4-atom In cluster on the Co(0001) surface, lowest heaped or upright form by RPBE -> minimum In-In interatomic distance in the cluster 3.19 Å, nearest-neighbour distance to surface Co 2.58 Å, cluster charge by Bader (QTAIM) partitioning 0.77 e, μ_spin(cluster), Hirshfeld 0.4 μ_B, cluster/support interaction energy with the isolated cluster kept at its adsorbed geometry (positive for attraction) 5.43 eV
a 4-atom In cluster on monolayer WSe2, lowest heaped or upright form by r2SCAN+rVV10 -> minimum In-In interatomic distance in the cluster 2.73 Å, nearest-neighbour distance to surface Se 2.98 Å, cluster charge by Bader (QTAIM) partitioning 0.50 e, μ_spin(cluster), Hirshfeld 0.0 μ_B, cluster/support interaction energy with the isolated cluster kept at its adsorbed geometry (positive for attraction) 1.39 eV
cluster of 6 In atoms on Si(111) terminated by a single H on each top Si atom, lowest flat-lying form by r2SCAN+rVV10 (remark: the flat form may be barely stable, or a saddle) -> minimum In-In interatomic distance in the cluster 2.95 Å, nearest-neighbour distance to surface H 2.22 Å, cluster charge by Bader (QTAIM) partitioning 0.61 e, μ_spin(cluster), Hirshfeld 0.0 μ_B, cluster/support interaction energy with the isolated cluster kept at its adsorbed geometry (positive for attraction) 1.25 eV
4-atom indium nucleus on the surface of monolayer MoS₂, lowest flat-lying form by r2SCAN+rVV10 -> minimum In-In interatomic distance in the cluster 2.99 Å, nearest-neighbour distance to surface S 2.73 Å, cluster charge by Bader (QTAIM) partitioning 0.84 e, μ_spin(cluster), Hirshfeld 0.0 μ_B, cluster/support interaction energy with the isolated cluster kept at its adsorbed geometry (positive for attraction) 2.10 eV
supported In_5 cluster on bare TiN(100), lowest heaped or upright form by r2SCAN+rVV10 -> minimum In-In interatomic distance in the cluster 3.01 Å, nearest-neighbour distance to surface N 2.39 Å, cluster charge by Bader (QTAIM) partitioning -0.08 e, μ_spin(cluster), Hirshfeld 0.0 μ_B, cluster/support interaction energy with the isolated cluster kept at its adsorbed geometry (positive for attraction) 5.38 eV
a 5-atom In cluster on Mo(110), lowest heaped or upright form by r2SCAN+rVV10 -> minimum In-In interatomic distance in the cluster 2.89 Å, nearest-neighbour distance to surface Mo 2.68 Å, cluster charge by Bader (QTAIM) partitioning -0.08 e, μ_spin(cluster), Hirshfeld 0.0 μ_B, cluster/support interaction energy with the isolated cluster kept at its adsorbed geometry (positive for attraction) 10.09 eV
In5 cluster adsorbed on the clean (-111) surface of monoclinic HfO₂, lowest heaped or upright form by r2SCAN+rVV10 -> minimum In-In interatomic distance in the cluster 2.92 Å, nearest-neighbour distance to surface O 2.28 Å, cluster charge by Bader (QTAIM) partitioning 0.64 e, μ_spin(cluster), Hirshfeld 0.6 μ_B, cluster/support interaction energy with the isolated cluster kept at its adsorbed geometry (positive for attraction) 3.66 eV
a 4-atom In cluster on bare tetragonal W2N(001), of the β-Mo2N type, lowest flat-lying form by PBEsol (remark: the surface is metastable, as it has a lower form) -> minimum In-In interatomic distance in the cluster 3.08 Å, nearest-neighbour distance to surface N 2.45 Å, cluster charge by Bader (QTAIM) partitioning 0.11 e, μ_spin(cluster), Hirshfeld 0.0 μ_B, cluster/support interaction energy with the isolated cluster kept at its adsorbed geometry (positive for attraction) 9.40 eV
a 6-atom In cluster on Ru(0001), with a quarter layer of O in hcp hollows (2×2), lowest heaped or upright form by r2SCAN+rVV10 (remark: the slab's magnetism may be an artefact) -> minimum In-In interatomic distance in the cluster 3.02 Å, nearest-neighbour distance to surface Ru 2.69 Å, cluster charge by Bader (QTAIM) partitioning 1.86 e, μ_spin(cluster), Hirshfeld 0.0 μ_B, cluster/support interaction energy with the isolated cluster kept at its adsorbed geometry (positive for attraction) 10.98 eV
supported In_2 cluster on bare GaN(10-10), lowest flat-lying form by r2SCAN+rVV10 -> minimum In-In interatomic distance in the cluster 2.90 Å, nearest-neighbour distance to surface N 2.34 Å, cluster charge by Bader (QTAIM) partitioning 0.73 e, μ_spin(cluster), Hirshfeld 0.0 μ_B, cluster/support interaction energy with the isolated cluster kept at its adsorbed geometry (positive for attraction) 3.41 eV
6-atom In cluster on the Al(111) surface, lowest heaped or upright form by r2SCAN+rVV10 -> minimum In-In interatomic distance in the cluster 3.05 Å, nearest-neighbour distance to surface Al 2.80 Å, μ_spin(cluster), Hirshfeld 0.0 μ_B, cluster/support interaction energy with the isolated cluster kept at its adsorbed geometry (positive for attraction) 6.99 eV
supported In_5 cluster on bare MgO(100), lowest heaped or upright form by r2SCAN+rVV10 -> minimum In-In interatomic distance in the cluster 2.96 Å, nearest-neighbour distance to surface O 2.44 Å, cluster charge by Bader (QTAIM) partitioning -0.19 e, μ_spin(cluster), Hirshfeld 0.7 μ_B, cluster/support interaction energy with the isolated cluster kept at its adsorbed geometry (positive for attraction) 2.63 eV